Calculated properties

| formula | symmetry | system | theory | result |
|---|---|---|---|---|
| Sc2InN3 | No. 139 | - | LDA | volume per atom 11.4 Å³ per atom |
| IrPtGe2 | No. 31 | -1.6% biaxial strain in the (001) plane | PET-OMat-S (machine-learned potential) | E(ε) − E(0) 7.125 meV per atom; average in-plane stress (tensile positive) -4.450 GPa |